Relaxed structures from a DFT study of interstitial Li at the As core of the Lomer edge dislocation in GaAs (F-43m)

They can include metastable forms and reference structures, such as a clean host or a free molecule. Learned potentials proposed many of the starting structures, and made any amorphous part.

The defect in the dipole's cell (As280Ga280Li, charge -3), relaxed in r2SCAN:
561
Lattice="19.9079 -20.1493 -2.0116 19.9108 20.1493 1.9971 0 0 16.0337" pbc="T T T"
Ga 19.983 -17.988 0.004
As 22.071 -16.555 -0.001
As 18.141 -16.452 0.018
Ga 24.441 -12.285 -0.004
Ga 20.458 -12.235 0
Ga 16.549 -12.146 0.001
Ga 12.63 -11.991 0
As 26.508 -10.896 -0.003
As 18.534 -10.756 -0.001
As 22.465 -10.804 -0.002
As 10.614 -10.684 0
As 14.637 -10.686 0
Ga 8.631 -6.684 0.001
Ga 12.596 -6.683 -0.001
Ga 16.496 -6.57 -0.001
Ga 20.369 -6.477 -0.002
Ga 24.402 -6.455 -0.002
Ga 28.517 -6.433 -0.008
Ga 32.5 -6.421 -0.015
As 10.613 -5.371 0
As 6.728 -5.231 0.001
As 14.5 -5.232 -0.001
As 18.347 -5.041 -0.003
As 22.309 -5.029 -0.004
As 26.364 -4.979 -0.001
As 34.671 -4.977 0
Ga 9.401 -1.245 0.001
Ga 11.832 -1.246 0.001
Ga 5.576 -0.822 0.003
Ga 15.659 -0.821 -0.001
Ga 1.586 -0.732 0.007
Ga 19.656 -0.733 -0.001
Ga 23.671 -0.684 -0.001
Ga 37.406 -0.678 -0.003
Ga 27.593 -0.581 0.009
Ga 33.568 -0.51 0.033
As 30.5 -5.013 0.067
As 32.982 -1.929 1.947
As 19.579 -19.393 2.002
Ga 18.327 -15.061 2.022
Ga 22.273 -15.136 2.005
As 24.355 -13.738 2.002
As 20.357 -13.648 2.011
As 16.479 -13.519 2.008
Ga 18.534 -9.362 2.004
Ga 22.47 -9.355 2.001
Ga 26.509 -9.41 2.014
Ga 30.521 -9.395 2.002
Ga 10.613 -9.341 2.004
Ga 14.626 -9.34 2.004
As 8.604 -8.025 2.006
As 12.622 -8.024 2.004
As 16.576 -7.939 2.004
As 20.47 -7.902 2.002
As 24.472 -7.93 1.999
As 28.488 -7.912 2.016
Ga 10.615 -4.037 2.004
Ga 6.849 -3.87 2.006
Ga 14.382 -3.87 2.004
Ga 18.144 -3.626 2.001
Ga 22.096 -3.591 1.996
Ga 26.186 -3.475 1.987
Ga 34.867 -3.47 1.985
Li 30.52 -3.198 1.956
As 8.794 -2.519 2.005
As 12.437 -2.521 2.005
As 5.135 -2.215 2.006
As 16.096 -2.214 2.002
As 20.017 -2.142 2
As 23.998 -2.111 1.993
As 37.057 -2.105 1.988
As 28.087 -1.957 1.967
Ga 8.197 1.911 2.007
Ga 13.037 1.911 2.005
Ga 4.078 2.106 2.011
Ga 17.159 2.104 2.004
Ga 21.166 2.157 2.005
Ga 25.063 2.251 2.016
Ga 36.017 2.282 2.038
Ga 28.791 2.655 1.991
Ga 32.264 2.657 1.983
As 10.617 3.108 2.006
As 6.258 3.47 2.008
As 14.977 3.469 2.005
As 19.075 3.591 2.004
As 23.02 3.677 2.01
As 26.766 3.925 2.003
As 34.288 3.928 2.005
As 30.527 4.26 1.996
Ga 8.604 7.72 2.005
Ga 12.627 7.721 2.004
Ga 16.699 7.864 2.004
Ga 20.684 7.911 2.003
Ga 24.591 8.001 2.001
Ga 28.508 8.158 1.998
As 10.615 9.236 2.007
As 14.63 9.255 2.007
As 18.675 9.343 2.004
As 22.605 9.393 2.001
As 26.501 9.463 2
Ga 24.642 13.579 1.999
Ga 16.73 13.697 2.006
Ga 20.767 13.673 2.003
As 18.826 15.122 2.002
As 22.79 15.108 2.001
As 30.524 -4.871 3.89
Ga 19.96 -17.999 4.008
As 22.053 -16.564 4.004
As 18.097 -16.489 4.014
Ga 24.438 -12.29 4.01
Ga 20.461 -12.23 4.011
Ga 16.546 -12.144 4.01
Ga 12.628 -11.988 4.009
As 26.506 -10.905 4.011
As 18.534 -10.755 4.009
As 22.468 -10.802 4.007
As 10.613 -10.68 4.01
As 14.635 -10.684 4.009
Ga 8.631 -6.682 4.01
Ga 12.597 -6.682 4.008
Ga 16.5 -6.568 4.008
Ga 20.376 -6.474 4.005
Ga 24.407 -6.455 3.997
Ga 28.539 -6.37 4.01
Ga 32.507 -6.369 4.01
As 10.614 -5.37 4.009
As 6.726 -5.23 4.01
As 14.502 -5.231 4.008
As 18.353 -5.04 4.005
As 22.32 -5.027 3.999
As 26.375 -4.975 3.982
As 34.672 -4.97 3.98
Ga 9.399 -1.245 4.009
Ga 11.832 -1.245 4.01
Ga 5.562 -0.823 4.012
Ga 15.669 -0.823 4.007
Ga 1.557 -0.737 4.013
Ga 19.676 -0.738 4.006
Ga 23.708 -0.695 3.998
Ga 37.346 -0.69 3.994
Ga 27.724 -0.621 3.953
Ga 33.326 -0.615 3.956
As 7.758 0.527 4.01
As 13.473 0.527 4.007
As 3.694 0.698 4.013
As 17.538 0.698 4.006
As 21.563 0.753 4.005
As 25.566 0.86 4.012
As 35.492 0.868 4.012
As 29.275 1.312 3.996
As 31.778 1.317 3.992
Ga 10.617 4.636 4.011
Ga 6.414 4.913 4.013
Ga 14.82 4.912 4.009
Ga 18.87 5.012 4.009
Ga 22.822 5.075 4.015
Ga 26.676 5.294 4.005
Ga 34.374 5.298 4.004
Ga 30.526 5.558 3.998
As 8.586 6.212 4.011
As 12.647 6.212 4.01
As 16.786 6.411 4.01
As 20.791 6.494 4.011
As 24.661 6.627 4.007
As 28.516 6.826 4.004
As 32.533 6.829 4.003
Ga 14.625 10.747 4.02
Ga 18.667 10.795 4.007
Ga 22.605 10.787 4.006
Ga 26.512 10.808 4.004
As 12.641 12.246 4.021
As 16.665 12.223 4.007
As 20.667 12.247 4.007
As 24.562 12.211 4.004
Ga 22.998 16.523 4.004
Ga 19.048 16.56 4.003
As 21.127 18.009 4.004
Ga 30.521 -3.482 5.921
As 19.556 -19.401 6.01
Ga 18.314 -15.074 6.008
Ga 22.263 -15.144 6.008
As 24.346 -13.751 6.006
As 20.346 -13.658 6.008
As 16.474 -13.523 6.012
Ga 18.536 -9.36 6.011
Ga 22.471 -9.355 6.008
Ga 26.508 -9.403 6.009
Ga 10.614 -9.339 6.014
Ga 14.627 -9.338 6.012
As 8.604 -8.023 6.015
As 12.622 -8.022 6.013
As 16.578 -7.937 6.012
As 20.474 -7.9 6.009
As 24.474 -7.925 6.003
As 28.503 -7.895 6.001
Ga 10.614 -4.037 6.013
Ga 6.843 -3.868 6.014
Ga 14.388 -3.868 6.012
Ga 18.162 -3.626 6.009
Ga 22.137 -3.594 6.003
Ga 26.237 -3.525 5.984
Ga 34.811 -3.522 5.984
As 8.791 -2.519 6.013
As 12.439 -2.521 6.014
As 5.122 -2.217 6.015
As 16.108 -2.217 6.01
As 20.045 -2.147 6.008
As 24.058 -2.117 6.002
As 36.991 -2.114 5.997
As 28.216 -2.022 5.968
As 32.831 -2.02 5.969
Ga 8.19 1.907 6.014
Ga 13.042 1.908 6.012
Ga 4.063 2.1 6.018
Ga 17.169 2.099 6.011
Ga 21.181 2.148 6.01
Ga 25.1 2.218 6.016
Ga 35.953 2.223 6.016
Ga 28.795 2.655 5.993
Ga 32.257 2.657 5.99
As 10.616 3.102 6.012
As 6.248 3.464 6.014
As 14.983 3.464 6.011
As 19.087 3.585 6.01
As 23.045 3.656 6.014
As 26.771 3.922 6.008
As 34.28 3.925 6.007
As 30.525 4.262 6.005
Ga 8.606 7.717 6.018
Ga 12.627 7.718 6.017
Ga 16.701 7.861 6.017
Ga 20.681 7.915 6.012
Ga 24.592 8.002 6.011
Ga 28.509 8.16 6.006
As 10.616 9.234 6.014
As 14.632 9.25 6.019
As 18.673 9.346 6.011
As 22.605 9.393 6.011
As 26.502 9.464 6.008
Ga 24.64 13.581 6.008
Ga 16.732 13.697 6.006
Ga 20.763 13.676 6.01
As 18.82 15.124 6.006
As 22.786 15.109 6.008
Ga 19.961 -17.999 8.011
As 22.054 -16.566 8.011
As 18.104 -16.482 8.006
Ga 24.431 -12.296 8.005
Ga 20.456 -12.236 8.01
Ga 16.546 -12.146 8.014
Ga 12.629 -11.988 8.016
As 26.502 -10.913 7.999
As 18.533 -10.757 8.013
As 22.464 -10.806 8.009
As 10.613 -10.681 8.017
As 14.636 -10.684 8.015
Ga 8.63 -6.682 8.019
Ga 12.598 -6.681 8.017
Ga 16.501 -6.567 8.016
Ga 20.377 -6.474 8.013
Ga 24.394 -6.468 8.009
Ga 28.477 -6.395 8.002
Ga 32.57 -6.391 8.002
As 10.613 -5.369 8.018
As 6.725 -5.23 8.019
As 14.503 -5.23 8.017
As 18.356 -5.04 8.014
As 22.324 -5.027 8.011
As 26.364 -4.976 8.004
As 34.682 -4.971 8.005
As 30.524 -4.858 8.005
Ga 9.398 -1.244 8.017
Ga 11.832 -1.244 8.017
Ga 5.553 -0.824 8.019
Ga 15.676 -0.824 8.015
Ga 1.538 -0.741 8.021
Ga 19.692 -0.742 8.013
Ga 23.736 -0.703 8.009
Ga 27.827 -0.657 7.991
Ga 33.222 -0.655 7.996
Ga 37.313 -0.699 8.005
As 7.752 0.525 8.018
As 13.477 0.525 8.015
As 3.681 0.695 8.021
As 17.549 0.694 8.013
As 21.583 0.747 8.013
As 25.616 0.827 8.011
As 35.435 0.832 8.01
As 29.279 1.328 8.01
As 31.771 1.33 8.008
Ga 10.617 4.628 8.017
Ga 6.409 4.906 8.018
Ga 14.823 4.907 8.015
Ga 18.876 5.005 8.014
Ga 22.826 5.071 8.01
Ga 26.682 5.291 8.012
Ga 34.367 5.295 8.01
Ga 30.523 5.558 8.009
As 8.585 6.202 8.016
As 12.648 6.204 8.015
As 16.793 6.401 8.015
As 20.794 6.491 8.012
As 24.665 6.624 8.012
As 28.516 6.828 8.011
As 32.53 6.829 8.01
Ga 10.616 10.747 8.018
Ga 14.632 10.748 8.02
Ga 18.669 10.793 8.014
Ga 22.603 10.789 8.013
Ga 26.511 10.81 8.012
As 16.666 12.227 8.012
As 20.665 12.25 8.014
As 24.561 12.212 8.013
As 12.637 12.256 8.013
Ga 22.978 16.524 8.013
Ga 19.004 16.557 8.01
As 21.096 18.004 8.013
As 19.582 -19.393 10.017
Ga 18.321 -15.068 10.008
Ga 22.268 -15.141 10.013
As 20.352 -13.653 10.013
As 24.35 -13.745 10.011
As 16.478 -13.521 10.018
Ga 18.533 -9.363 10.017
Ga 22.464 -9.362 10.014
Ga 26.49 -9.426 9.996
Ga 10.614 -9.341 10.022
Ga 14.626 -9.341 10.02
As 8.604 -8.025 10.022
As 12.622 -8.024 10.021
As 16.576 -7.939 10.019
As 20.47 -7.903 10.016
As 24.467 -7.933 10.012
As 28.483 -7.926 9.986
Ga 10.614 -4.037 10.022
Ga 6.842 -3.868 10.022
Ga 14.388 -3.868 10.021
Ga 18.162 -3.626 10.019
Ga 22.137 -3.596 10.019
Ga 26.233 -3.536 10.022
Ga 34.812 -3.529 10.024
Ga 30.515 -3.402 10.028
As 8.79 -2.519 10.021
As 12.438 -2.521 10.021
As 5.121 -2.217 10.024
As 16.108 -2.216 10.02
As 20.046 -2.147 10.019
As 24.059 -2.116 10.02
As 36.988 -2.114 10.017
As 28.209 -2.017 10.033
As 32.837 -2.01 10.044
Ga 8.19 1.906 10.021
Ga 13.042 1.906 10.019
Ga 4.064 2.099 10.023
Ga 17.168 2.099 10.016
Ga 21.18 2.148 10.014
Ga 25.09 2.224 10
Ga 35.966 2.233 9.994
Ga 28.791 2.651 10.029
Ga 32.257 2.659 10.023
As 10.616 3.099 10.02
As 6.249 3.462 10.021
As 14.983 3.463 10.018
As 19.087 3.583 10.017
As 23.039 3.662 10.009
As 26.769 3.92 10.015
As 34.281 3.924 10.012
As 30.522 4.26 10.013
Ga 8.603 7.709 10.018
Ga 12.63 7.711 10.018
Ga 16.707 7.855 10.016
Ga 20.685 7.911 10.015
Ga 24.592 8.001 10.015
Ga 28.509 8.16 10.014
As 10.616 9.227 10.015
As 14.636 9.242 10.013
As 18.675 9.344 10.017
As 22.606 9.393 10.016
As 26.502 9.464 10.015
Ga 24.638 13.582 10.016
Ga 16.744 13.685 10.019
Ga 20.762 13.676 10.018
As 18.816 15.125 10.018
As 22.783 15.11 10.018
As 30.502 -5.034 11.915
Ga 19.98 -17.99 12.019
As 22.068 -16.558 12.02
As 18.13 -16.463 12.015
Ga 24.435 -12.293 12.015
Ga 20.456 -12.236 12.02
Ga 16.548 -12.147 12.023
Ga 12.63 -11.993 12.025
As 26.503 -10.907 12.01
As 18.534 -10.757 12.022
As 22.464 -10.806 12.02
As 10.614 -10.684 12.025
As 14.636 -10.686 12.023
Ga 8.63 -6.683 12.026
Ga 12.596 -6.683 12.025
Ga 16.497 -6.57 12.023
Ga 20.37 -6.477 12.02
Ga 24.386 -6.471 12.02
Ga 28.435 -6.461 11.993
Ga 32.59 -6.448 12.003
As 10.613 -5.37 12.026
As 6.726 -5.231 12.026
As 14.501 -5.231 12.024
As 18.35 -5.04 12.024
As 22.312 -5.029 12.025
As 26.35 -4.982 12.034
As 34.684 -4.971 12.039
Ga 9.399 -1.245 12.025
Ga 11.831 -1.245 12.025
Ga 5.563 -0.823 12.027
Ga 15.667 -0.823 12.023
Ga 1.56 -0.736 12.028
Ga 19.672 -0.737 12.02
Ga 23.702 -0.695 12.024
Ga 37.352 -0.691 12.018
Ga 27.706 -0.609 12.038
Ga 33.353 -0.573 12.031
As 7.758 0.527 12.027
As 13.472 0.527 12.024
As 3.695 0.699 12.028
As 17.536 0.699 12.021
As 21.56 0.753 12.02
As 25.554 0.868 12.006
As 35.511 0.882 12.001
As 29.272 1.311 12.031
As 31.776 1.325 12.028
Ga 10.617 4.629 12.022
Ga 6.41 4.907 12.024
Ga 14.823 4.907 12.021
Ga 18.874 5.007 12.02
Ga 22.825 5.073 12.013
Ga 26.677 5.293 12.019
Ga 34.373 5.295 12.016
Ga 30.525 5.56 12.017
As 8.584 6.204 12.022
As 12.648 6.204 12.021
As 16.79 6.404 12.021
As 20.793 6.491 12.018
As 24.662 6.626 12.019
As 28.515 6.827 12.017
As 32.534 6.828 12.015
Ga 10.614 10.732 12.019
Ga 14.644 10.732 12.011
Ga 18.673 10.789 12.023
Ga 22.605 10.787 12.02
Ga 26.512 10.808 12.02
As 12.647 12.234 12.004
As 16.669 12.222 12.025
As 20.667 12.248 12.021
As 24.562 12.211 12.02
Ga 22.978 16.523 12.023
Ga 19.003 16.555 12.027
As 21.094 18.004 12.024
As 19.617 -19.382 14.029
Ga 18.323 -15.065 14.03
Ga 22.274 -15.136 14.026
As 20.355 -13.652 14.027
As 24.355 -13.739 14.024
As 16.479 -13.52 14.029
Ga 18.533 -9.363 14.027
Ga 22.466 -9.359 14.025
Ga 26.496 -9.419 14.014
Ga 10.614 -9.343 14.03
Ga 14.626 -9.342 14.028
As 8.605 -8.026 14.03
As 12.622 -8.025 14.029
As 16.576 -7.94 14.028
As 20.47 -7.903 14.026
As 24.468 -7.931 14.027
As 28.485 -7.93 14.015
Ga 10.614 -4.037 14.03
Ga 6.85 -3.87 14.031
Ga 14.379 -3.87 14.029
Ga 30.468 -3.688 13.96
Ga 18.135 -3.626 14.027
Ga 22.073 -3.593 14.029
Ga 26.12 -3.502 14.044
As 8.794 -2.519 14.03
As 12.435 -2.521 14.03
As 5.138 -2.213 14.033
As 16.09 -2.214 14.028
As 20.003 -2.139 14.028
As 23.968 -2.111 14.031
As 37.077 -2.103 14.028
As 27.997 -1.95 14.035
Ga 8.196 1.91 14.03
Ga 13.038 1.909 14.028
Ga 4.076 2.104 14.032
Ga 17.16 2.103 14.025
Ga 21.168 2.154 14.024
Ga 25.071 2.248 14.014
Ga 35.999 2.269 14.004
Ga 28.796 2.658 14.04
Ga 32.257 2.662 14.041
As 10.617 3.105 14.029
As 6.256 3.468 14.031
As 14.978 3.467 14.028
As 19.077 3.589 14.026
As 23.025 3.672 14.019
As 26.769 3.924 14.021
As 34.284 3.928 14.021
As 30.526 4.268 14.021
Ga 8.601 7.71 14.025
Ga 12.63 7.711 14.024
Ga 16.704 7.857 14.023
Ga 20.685 7.91 14.024
Ga 24.591 8.001 14.024
Ga 28.509 8.157 14.023
As 10.615 9.224 14.023
As 14.634 9.246 14.021
As 18.676 9.342 14.027
As 22.606 9.392 14.024
As 26.502 9.462 14.023
Ga 24.64 13.58 14.024
Ga 16.744 13.686 14.034
Ga 20.766 13.673 14.026
As 18.823 15.123 14.033
As 22.786 15.109 14.027
Ga 34.92 -3.497 14.054
As 33.114 -1.857 14.067
Ga 30.693 -1.763 15.481
As 7.766 0.53 16.036
As 13.468 0.53 16.033
As 3.713 0.704 16.039
As 17.525 0.703 16.032
As 21.539 0.761 16.032
As 25.499 0.907 16.033
As 35.624 0.959 16.049
As 29.264 1.304 16.029
As 31.801 1.298 16.023
Ga 10.617 4.635 16.033
Ga 6.414 4.912 16.035
Ga 14.82 4.911 16.032
Ga 18.869 5.011 16.032
Ga 22.824 5.074 16.031
Ga 26.676 5.29 16.03
Ga 34.378 5.293 16.03
Ga 30.525 5.559 16.028
As 8.586 6.211 16.034
As 12.647 6.211 16.033
As 16.786 6.41 16.033
As 20.791 6.492 16.031
As 24.662 6.626 16.029
As 28.514 6.825 16.028
As 32.536 6.825 16.027
Ga 10.612 10.732 16.025
Ga 14.639 10.734 16.025
Ga 18.672 10.79 16.032
Ga 22.605 10.786 16.029
Ga 26.512 10.807 16.028
As 12.644 12.223 16.028
As 16.668 12.22 16.036
As 20.667 12.247 16.031
As 24.562 12.21 16.028
Ga 23.003 16.523 16.031
Ga 19.062 16.56 16.037
As 21.135 18.012 16.034
